{"formula": "wurtzite AlN", "sg": "P63mc", "case": "Li on Al's site next to Ti on Al's site, charge +1, spin 1, about C1 symmetry, nucleus: Li with 4 N at 1.91 to 2.28 Å, part of the defect, 2.16 Å from the atom with the most spin", "xc": "PBEsol on HSE06 geometries", "remark": "the ground state is unsure", "⁷Li Fermi contact coupling A_iso [MHz]": -5.86, "anisotropic ⁷Li hyperfine constant b (A∥ = a + 2b) [MHz]": -1.18, "quadrupole coupling constant χ(⁷Li) [MHz]": 0.27, "N↑ − N↓ in the atom's Voronoi cell [electrons]": 0.065}
{"formula": "monoclinic hafnium oxide", "sg": "P2_1/c", "case": "lithium–lanthanum defect pair (Li_i–La_Hf), charge +1, spin 1/2, about C1 symmetry, nucleus: Li with 4 O at 1.83 to 2.02 Å and 3 Hf at 2.58 to 2.75 Å, part of the defect, 2.8 Å from the atom with the most spin", "xc": "DD-PBE0 on HSE06 geometries", "⁷Li Fermi contact coupling A_iso [MHz]": -1.48, "anisotropic ⁷Li hyperfine constant b (A∥ = a + 2b) [MHz]": 1.46, "quadrupole coupling constant χ(⁷Li) [MHz]": -0.24, "N↑ − N↓ in the atom's Voronoi cell [electrons]": -0.004}